First-principles data

Formula; Symmetry; System; Theory; Volume per atom [Å^3/atom]
Ga2TeSe; P-6m2; -0.8% uniaxial strain along [1-100]; PBEsol+D3(BJ); 25.6
Sc3RuIr2P3; No. 38; +2% (010) biaxial strain; PET-OMAD-S (machine-learned potential); 15.1